DFT results

Calculations on Fr2PdBr4 (space group I4/mmm) with r2SCAN+rVV10, harmonic yield a softest optical mode frequency at the Γ point (r2SCAN, negative for an unstable mode) of 14 cm^-1, a frequency of the top phonon branch at Γ at the r2SCAN level, ignoring LO-TO splitting of 242 cm^-1, a r2SCAN frequency of the softest cell-doubling mode (imaginary shown as negative) of 15 cm^-1, a r²SCAN minimum phonon frequency (negative if imaginary, otherwise set to 0) of 0 cm^-1, a phonon cutoff frequency from r2SCAN of 247 cm^-1 and a r2SCAN phonon frequency averaged over all modes of 92 cm^-1.
With r2SCAN+rVV10, harmonic, we obtain for monoclinic BiGaO3 (space group Cm) a softest optical mode frequency at the Γ point (r2SCAN, negative for an unstable mode) of 81 cm^-1, a frequency of the top phonon branch at Γ at the r2SCAN level, ignoring LO-TO splitting of 656 cm^-1, a r2SCAN frequency of the softest cell-doubling mode (imaginary shown as negative) of -35 cm^-1, a r²SCAN minimum phonon frequency (negative if imaginary, otherwise set to 0) of -35 cm^-1 and a phonon cutoff frequency from r2SCAN of 735 cm^-1.
Calculations on anti-Ruddlesden-Popper Ca4Sb2O (space group I4/mmm) with r2SCAN+rVV10, harmonic yield a softest optical mode frequency at the Γ point (r2SCAN, negative for an unstable mode) of 84 cm^-1, a frequency of the top phonon branch at Γ at the r2SCAN level, ignoring LO-TO splitting of 353 cm^-1, a r2SCAN frequency of the softest cell-doubling mode (imaginary shown as negative) of 41 cm^-1, a r²SCAN minimum phonon frequency (negative if imaginary, otherwise set to 0) of 0 cm^-1, a phonon cutoff frequency from r2SCAN of 431 cm^-1 and a r2SCAN phonon frequency averaged over all modes of 175 cm^-1.